Simulation summary

rev-vdW-DF2 gives C2H3CuClN (space group P21/m) an onset of strong absorption (10 per μm) of 3.478 eV, a reflectance at 589 nm of 11.55 %, a refractive index at 589 nm of 2.030, an extinction coefficient at 589 nm of 0.000, a refractive index at 193 nm of 2.137 and an extinction coefficient at 193 nm of 0.444.
PBEsol gives Pb7S2Se2Te3 (space group R-3m) a volume of 29.6 Å³ per atom.
PBEsol predicts that LaAu₂AgGa₂ (space group P-3m1) has a volume of 20.0 Å³ per atom.
r2SCAN gives LaMnTiPb₂ (space group I-4m2) (remark: not the ground state; doubtful) a volume of 25.6 Å³ per atom.
r2SCAN predicts that Mo₂RhNi (space group Pmmn) (+0.75% biaxial strain parallel to (001)) has a volume of 13.9 Å³ per atom.
LDA predicts that TaMn₂Ga (space group P4/mmm) (+3.6% biaxial strain parallel to (001)) has a net magnetic moment of 0.45 μB per atom.
mBEEF gives W₂VSe₆ (space group Cm) (remark: doubtful: it includes the strain energy of another functional's geometry) a formation energy of -0.50 eV per atom.
HSE06 predicts that monoclinic YNbO₄ has a shortest distance from Nb to its first shell of neighbours of 1.842 Å and a longest distance from Nb to its first shell of neighbours of 1.912 Å.
optB86b-vdW predicts that PbTi₂NbO₆ (space group Fm-3m) (at p = 8 GPa) (remark: doubtful: a missing or small moment may come from starting with too little spin, or none) has a density of states within about 0.2 eV of the Fermi level of 0.645 states/eV per atom and a largest spin moment on one atom of 0.000 μB.
PET-OMAD-S+D3(BJ) (machine-learned potential) gives Mg₂HfZrN₄ (space group P2/m) (-1% biaxial strain parallel to (001)) a volume of 10.7 Å³ per atom.
PBEsol+DMFT gives fcc Rh (-1% biaxial strain parallel to (110)) a largest lasting moment of a d shell in the paramagnet of 0.132 μB, a largest instantaneous moment of a d shell of 1.322 μB and a mass enhancement of the quasiparticles of 1.224.
PBEsol predicts that HgZn₄Se₂Te₃ (space group R3m) has a formation energy of -0.39 eV per atom.